Computed values

1. TaPd6Cu5 (Cmmm), (010) surface, 5.9 Å film: r2SCAN+SOC average DOS within approximately ±0.2 eV of the Fermi level 0.321 states/eV per atom
2. Pd-In compound Pd2In (Pnma, #62), (010) surface, 6.3 Å thick film: r2SCAN+SOC average DOS within approximately ±0.2 eV of the Fermi level 0.434 states/eV per atom
3. Pt-Au-Ag-Zn compound PtAuAgZn (P4mm, #99), (110) surface, 6.1 Å thick film: optB88-vdW average DOS within approximately ±0.2 eV of the Fermi level 0.381 states/eV per atom
4. Mg3Y3Au2Ga (P-62m): r2SCAN-L (remark: doubtful) average DOS within approximately ±0.2 eV of the Fermi level 0.614 states/eV per atom
5. Ti-Sn compound Ti2Sn (P6_3/mmc, #194), (10-10) surface, 12.2 Å thick film: PBEsol (remark: doubtful) average DOS within approximately ±0.2 eV of the Fermi level 1.097 states/eV per atom
6. calcium vanadium boride CaVB4 (P6/mmm, #191): PBEsol average DOS within approximately ±0.2 eV of the Fermi level 0.388 states/eV per atom, polycrystalline shear modulus in the Voigt-Reuss-Hill approximation 186.0 GPa, aggregate Young's modulus Y (VRH) 421.2 GPa, C11 498.2 GPa, C12 64.93 GPa, C13 59.91 GPa
7. tungsten aluminum oxide WAlO4 (Cmmm, #65): PBEsol average DOS within approximately ±0.2 eV of the Fermi level 0.206 states/eV per atom
8. Ca-Mg-Rh compound Ca2MgRh3, (10-10)-oriented slab, thickness t ≈ 10 Å (ordered-cell indices), Sr substitution at the outermost Ca sites: PBEsol average DOS within approximately ±0.2 eV of the Fermi level 0.898 states/eV per atom
9. Y-Ti-Ga compound YTi2Ga2 (I4/mmm, #139), (100) surface, 4.0 Å thick film: PBEsol+SOC average DOS within approximately ±0.2 eV of the Fermi level 1.128 states/eV per atom, highest spin magnetic moment among all atomic sites 0.848 μ_B, maximum absolute local orbital moment 0.013 μ_B
10. La-Ag-Zn compound LaAg2Zn (R-3m, #166): rev-vdW-DF2 average DOS within approximately ±0.2 eV of the Fermi level 0.689 states/eV per atom, mean carrier speed at the Fermi energy 4.912 10⁵ m/s
11. Ca-Co-Ga compound CaCoGa4 (Pmma, #51), (001) surface, 6.8 Å thick film: HSE06 average DOS within approximately ±0.2 eV of the Fermi level 0.662 states/eV per atom
12. Co-Pt-Cu compound CoPt4Cu5 (P-1, #2): HSE06 average DOS within approximately ±0.2 eV of the Fermi level 0.309 states/eV per atom, degree of spin polarisation around EF -6.21 %, highest spin magnetic moment among all atomic sites 2.529 μ_B